Simulation summary

[HSE06] 4H-SiC, vanadium substitutional on Si complexed with a Cl substitutional on C, 4H polytype, charge +1, spin 3/2, on the quasi-cubic site of C and the quasi-cubic site of Si, about Cs symmetry, nucleus: Cl with 3 Si at 2.24 to 2.55 Å and 1 V at 2.35 Å, part of the defect, 2.35 Å from the atom with the most spin (remark: the isotropic part lacks core polarization; in a test radical the isotropic part was over 25% off the all-electron value): chlorine-35 hyperfine interaction principal value closest to zero = 24.1 MHz, ³⁵Cl HFC tensor principal component (intermediate in magnitude) = 25.1 MHz, largest-magnitude principal value of the ³⁵Cl hyperfine tensor = 26.6 MHz